formula & case & method & remark & Mg segregation energy relative to the central layer of the film, negative for favorable segregation [eV per Mg] \\
\hline
a free-standing (0001) film of 7 cation layers cut from α (corundum, R-3c) Al2O3 & indexed on a 4.8 × 4.8 × 13.0 Å cell, 2×2 cell, bare, doped with 2 Mg for Al and 1 O vacancy per 78 Å² cell, dopants in the second cation layer & r2SCAN on r2SCAN+rVV10 geometries & the same calculation in r2SCAN+rVV10 missed its lab check & -0.105 \\